## oxygen vacancy in amorphous In–Y–O (In:Y = 5:1), EF = EC, 11 sampled sites capable of trapping electrons
HSE06 results
remark: a learned potential made the glass; not checked against measurements
share of sites whose stable charge is +2: 82 %
share of sites whose stable charge is 0: 18 %

## O-vacancy defect in a-In-Ga-Sn-O of metal composition In:Ga:Sn = 1:1:1 (atomic), EF = EC, 12 sampled sites capable of trapping electrons
HSE06 results
remark: a learned potential made the glass; not checked against measurements
share of sites whose stable charge is +2: 75 %
share of sites whose stable charge is 0: 25 %